Calculations on Sc6O in P-31m, no. 162 with optB88-vdW yield a near-Fermi-level density of states (DOS, window half-width ≈ 0.2 eV) of 1.499 states/eV per atom.
With HSE06, we obtain for Ru2ZrSi2 in I4/mmm, no. 139 (fixed ZrNi2Si2 cell) a near-Fermi-level density of states (DOS, window half-width ≈ 0.2 eV) of 0.507 states/eV per atom.
With HSE06, we obtain for Ru3Mo2Ti in P4/mmm, no. 123 a near-Fermi-level density of states (DOS, window half-width ≈ 0.2 eV) of 0.685 states/eV per atom.
Calculations on AuZrCl6 in P-1, no. 2 ((010) biaxial strain, ε = -2%) with rVV10 yield a near-Fermi-level density of states (DOS, window half-width ≈ 0.2 eV) of 0.588 states/eV per atom, an E(ε) − E(0) of 4.563 meV atom⁻¹ and an average of the two in-plane principal stresses (tension taken as positive) of -1.478 GPa.
With r²SCAN+rVV10, we obtain for ZnPbAs2 in R3m (on the lattice of ZnSnAs2) a near-Fermi-level density of states (DOS, window half-width ≈ 0.2 eV) of 0.096 states/eV per atom.
Calculations on Au4La in I4/mmm, no. 139 with r²SCAN+D4+SOC yield a near-Fermi-level density of states (DOS, window half-width ≈ 0.2 eV) of 0.347 states/eV per atom.
Calculations on Au4AgSn3 in Pmm2 with PBEsol yield a near-Fermi-level density of states (DOS, window half-width ≈ 0.2 eV) of 0.388 states/eV per atom.
With HSE06, we obtain for Zn2Sb in P6_3/mmc, no. 194 a near-Fermi-level density of states (DOS, window half-width ≈ 0.2 eV) of 0.374 states/eV per atom.
Calculations on CrGeS2 in R-3m, no. 166 (fixed CrSnS2 cell) with PBEsol yield a near-Fermi-level density of states (DOS, window half-width ≈ 0.2 eV) of 0.624 states/eV per atom, a Fermi velocity averaged over the Fermi surface of 3.245 10⁵ m/s, an electron spin polarization in an energy window around EF of 77.88 % and a highest spin magnetic moment among all atomic sites of 2.589 Bohr magnetons.
With optB88-vdW, we obtain for GaZr4Hf in P4/mmm, no. 123 a near-Fermi-level density of states (DOS, window half-width ≈ 0.2 eV) of 1.153 states/eV per atom.
Calculations on SnIn2GeS4 in P2/m, no. 10 with r2SCAN yield a near-Fermi-level density of states (DOS, window half-width ≈ 0.2 eV) of 0.389 states/eV per atom, an isotropic shear modulus μ (Hill approximation) of 25.50 GPa, a Hill-averaged Young's modulus of 67.55 GPa, a Poisson's ratio (Voigt–Reuss–Hill average) of 0.324, a longitudinal acoustic velocity (polycrystalline average) of 4.369 km/s and a transverse sound velocity vt of the polycrystalline aggregate of 2.228 km/s.
Calculations on Zr3Zn in P6_3/mmc, no. 194 with HSE06 (remark: doubtful: the average over energy may be far from the value at the Fermi level itself, and can even change the other way) yield a near-Fermi-level density of states (DOS, window half-width ≈ 0.2 eV) of 1.068 states/eV per atom.